With rev-vdW-DF2, we obtain for the band of the O-H stretch of OH bonded to Si (2 modes per cell) at the reacting site after the step O-H* + O-MoOCl3* → (O)2MoOCl2* + HCl (earlier: MoOCl4 binds at O-H and loses Cl as HCl) on a-SiO$_2$ (4.1 OH/nm²) (simulation cell of 1.5 nm²) (remark: not checked against measurements; one small patch, and a learned potential made the glass; the product may have lower forms) an IR intensity per cell with the field normal to the surface of 40 km/mol.